Task: estimate the DFT (PBEsol) result for ScIn2Ga4AlAs8 (space group Pm).
Answer: ΔE_f -0.31 eV per atom

Q: What does PET-OMAD-S (machine-learned potential) give for monoclinic SnCu4SiSe2Te4 (space group #8)?
A: The ΔE_f is -0.11 eV per atom.

Q: What does MACE-MPA-0 (machine-learned potential) give for tetragonal SnGaPt4 (space group #123)?
A: The ΔE_f is -0.44 eV per atom.

Task: estimate the MS-B86bl result for Mg4TeSeCl4 (space group C2/m) (remark: doubtful: it includes the strain energy of another functional's geometry).
Answer: ΔE_f -1.44 eV per atom

Task: estimate the DFT (r2SCAN) result for a sheet of Sn2PtSe6 (space group C2/m) (1 layer) (remark: doubtful: it includes the strain energy of another functional's geometry).
Answer: ΔE_f -0.44 eV per atom

Task: estimate the DFT (r2SCAN) result for monoclinic Ni5Cu2 (space group #12).
Answer: ΔE_f 0.04 eV per atom

Task: estimate the DFT (LDA) result for tetragonal MoLa2O6 (space group #142) (remark: doubtful: it includes the strain energy of another functional's geometry).
Answer: ΔE_f -3.15 eV per atom

Q: What does AM05 give for Ru4CoNi3Al8 (space group I4/mmm) (remark: doubtful: it includes the strain energy of another functional's geometry)?
A: The ΔE_f is -0.72 eV per atom.

Q: What does TM give for NiCu2Sn4 (space group C2/m) (remark: doubtful: it includes the strain energy of another functional's geometry)?
A: The ΔE_f is -0.18 eV per atom.

Q: What does hybrid DFT (HSE06) give for cubic Al2Ta3C (space group #213) (remark: doubtful: it includes the strain energy of another functional's geometry)?
A: The ΔE_f is -0.58 eV per atom.

Task: estimate the SevenNet-l3i5 (machine-learned potential) result for tetragonal PdV (space group #123).
Answer: ΔE_f -0.18 eV per atom

Q: What does rMS-RPBEl give for In2SnBr2I2 (space group C2/m) (remark: doubtful: it includes the strain energy of another functional's geometry)?
A: The ΔE_f is -0.50 eV per atom.

Q: What does AM05 give for NiCu8 (space group I4/mmm) (remark: doubtful: it includes the strain energy of another functional's geometry)?
A: The ΔE_f is 0.01 eV per atom.

Q: What does PET-OMAD-S (machine-learned potential) give for monoclinic Cd2Ca2P3 (space group #12)?
A: The ΔE_f is -0.73 eV per atom.

Q: What does DFT (PBEsol) give for chalcopyrite CdSiSb2?
A: The ΔE_f is 0.09 eV per atom.

Task: estimate the PET-OMat-S (machine-learned potential) result for monoclinic NiPSe3 (space group #12) (remark: not the ground state; doubtful: it includes the strain energy of another functional's geometry).
Answer: ΔE_f -0.13 eV per atom